Computed values

formula; space group; functional; result
Sn3AgSbTe5; P3m1, no. 156; r2SCAN+rVV10; total magnetic moment per atom 0.00 μB/atom
PdCa2Ge; Cmcm, no. 63; DFT (r2SCAN); "density ρ 4.76 g/cm^3; atomisation energy per atom 3.79 eV per atom; Fermi-level density of states 0.192 per eV per atom"
VMn2Mg3O6; C2, no. 5; r2SCAN+U; volume per atom 10.0 Å3/atom
YAcO2Cl2; Pmma; DFT (r2SCAN); total magnetic moment per atom 0.00 μB/atom